EAM (force field) predicts that Fe4Pd4Ni (I4/mmm) has an elastic constant C44 of 81.69 GPa, a ν_VRH of 0.365, an aggregate compressional wave velocity VP of 4.867 km/s, a S-wave velocity of the polycrystalline material of 2.244 km/s and an elastic Debye temperature θD of 319.3 K.